First-principles data

With PBE+U, we obtain for NaCuFeO2 (Pnma) a mean atomic volume of 12.6 Å3/atom.
Calculations on antiperovskite CNi3Zn with MACE-MPA-0 (machine-learned potential) yield a mean atomic volume of 10.6 Å3/atom.